First-principles data

crystal	system	theory	remark	result
bromine transfer from adsorbed SiHBr to the Si-terminated HfSi(210) surface (b < c < a setting) to form adsorbed SiH	-	r2SCAN+rVV10//rev-vdW-DF2	the same calculation in rev-vdW-DF2 missed its lab check	activation barrier from the adsorbed reactant 0.05 eV
reaction Ru(cod)(CO)3* → Ru(CO)3* + cod* on Ru(0001) precovered with 7.5 O per nm²	1.59 nm² cell, cod: 1,5-cyclooctadiene	r2SCAN+rVV10//rev-vdW-DF2	the same calculation in rev-vdW-DF2 missed its lab check on clean surfaces' barriers; a ligand is bound by another atom than usual; the barrier may be far too high, as the path may not begin at the reactant's lowest pose; only an estimate, as no saddle converged	activation barrier from the adsorbed reactant 2.35 eV
bond scission of adsorbed CH2F2 that gives CHF2* and H* on rhodium (100)	-	RPBE//rev-vdW-DF2	the reactant is unbound in this method, so this means little	activation barrier from the adsorbed reactant 0.77 eV
reaction SiH2I2* → SiH2I* + I* on Si-terminated PtSi(011) (axes b < a < c) precovered with 6.3 I per nm²	lateral cell area: 1.58 nm²	rev-vdW-DF2	this method missed its lab check on clean surfaces' barriers; the surface itself rearranges; the barrier may be too high, as the path starts above the reactants' lowest state; the layer rearranges into a higher form than its reference, and a lower one may exist	activation barrier from the adsorbed reactant 1.59 eV; reverse activation barrier from the separately adsorbed products 0.68 eV
H transfer to the surface (Ni(CH2CHCH2)2* → Ni(CH2CHCH2)(CH2CCH2)* + H*) on the Si-terminated NiSi2(111) slab with a preadsorbed Ni layer of 15.6 atoms nm⁻²	lateral cell area: 1.15 nm²	RPBE//rev-vdW-DF2	an adsorbed state may be short-lived	activation barrier from the adsorbed reactant 1.01 eV
dissociation of adsorbed HCOOH to adsorbed HCOO and H on Ir(111) with 3.1 preadsorbed acetylacetonate ligands per nm²	1.61 nm² cell, acac: acetylacetonate	rev-vdW-DF2	this method missed its lab check on clean surfaces' barriers; the layer rearranges into a lower form than its reference; the layer has a lower arrangement that the search missed; counts from the reactant's rearranged layer; the top may be too high, as its layer is in a higher form than the reactant's; the search may have missed a lower arrangement of the layer	activation barrier from the adsorbed reactant 0.83 eV
Al(CH3)3* → Al(CH3)2* + CH3* step on Al-terminated Al3Ti(110) already holding 3.6 CH3CH(CH3)O* per nm²	lateral cell area: 1.4 nm²	rev-vdW-DF2	this method missed its lab check on clean surfaces' barriers; an adsorbed state may be short-lived; the saddle has no imaginary mode on a rigid slab; the layer rearranges into a higher form than its reference, and a lower one may exist	activation barrier from the adsorbed reactant 0.63 eV
elementary step SiH4(ads) → SiH3(ads) + H(ads) on PF3-precovered (2.9 nm⁻²) δ-Ni2Si(100) with Ni termination, indexed in the b < a < c setting	lateral cell area: 1.05 nm²	RPBE//rev-vdW-DF2	-	activation barrier from the adsorbed reactant 0.02 eV; energy of the transition state relative to the gas-phase reactant -0.85 eV; energy of the transition state less that on the clean surface, both relative to the gas 0.23 eV
reaction Ru(CH3C(O)CHC(CH2)O)(acac)2* → Ru(acac)2* + CH3C(O)CHC(CH2)O* on Al/Ru-terminated RuAl(110)	acac: acetylacetonate	rev-vdW-DF2	this method missed its lab check; a much lower path may exist; the saddle is mainly another motion than the bond's breaking	activation barrier from the adsorbed reactant 1.14 eV
dissociation Si3H8* → SiH3SiH2SiH2* + H* on the mixed Ru/Si-terminated RuSi(110) surface (CsCl structure) precovered with 2.1 tmm per nm²	0.97 nm² cell, tmm: trimethylenemethane	r2SCAN+rVV10//rev-vdW-DF2	the same calculation in rev-vdW-DF2 missed its lab check on clean surfaces' barriers; an adsorbate has partly split; it may split as it lands	activation barrier from the adsorbed reactant 1.22 eV
the reaction SiH2I2* → SiH2I* + I* on Si-terminated IrSi(011) (axes b < a < c) precovered with 2.5 CH2CHCH2 per nm²	1.57 nm² cell	r2SCAN+rVV10//rev-vdW-DF2	the same calculation in rev-vdW-DF2 missed its lab check on clean surfaces' barriers; it may split as it lands; the saddle is mainly another motion than the bond's breaking	activation barrier from the adsorbed reactant 0.85 eV
the reaction SiH2I2* → SiHI2* + H* on Si-terminated CoSi2(111) precovered with 1.8 PF3 per nm²	1.12 nm² cell	RPBE//rev-vdW-DF2	the reactant is unbound in this method, so this means little	activation barrier from the adsorbed reactant 0.63 eV
surface reaction Al(N(CH3)2)3* -> Al(N(CH3)2)2* + N(CH3)2* on Al3Sc(111) terminated by both Al and Sc, precovered with 5.4 I per nm²	lateral cell area: 2.03 nm²	r2SCAN+rVV10//rev-vdW-DF2	the same calculation in rev-vdW-DF2 missed its lab check on clean surfaces' barriers; the surface itself rearranges	activation barrier from the adsorbed reactant 1.08 eV
the reaction HCl* → Cl* + H* on Al-terminated Ni2Al3(10-11)	-	rev-vdW-DF2	this method missed its lab check	activation barrier from the adsorbed reactant 0.01 eV; energy of the transition state relative to the gas-phase reactant -0.27 eV
reaction Ni(dmap)2* → Ni(dmap)* + dmap* on Ni/Si-terminated NiSi(111) precovered with 7.8 Ni per nm²	1.54 nm² cell, dmap: 1-dimethylamino-2-propoxide	rev-vdW-DF2	this method missed its lab check on clean surfaces' barriers; the barrier may be too high, as the path starts above the reactants' lowest state; DFT didn't follow the whole path	activation barrier from the adsorbed reactant 0.38 eV; energy of the transition state relative to the gas-phase reactant -2.88 eV
reaction Mo((CH3)3CNH)((CH3)3CN)(NH)* → Mo((CH3)3CNH)((CH3)3CN)N* + H* on Mo/N-terminated β-Mo2N(001)	-	rev-vdW-DF2	this method missed its lab check	activation barrier from the adsorbed reactant 0.89 eV